Computed values

Formula & Space group & Method & Atomic volume [A^3/atom] \\
\hline
MoIrSi & F-43m, cubic & PBEsol & 16.3 \\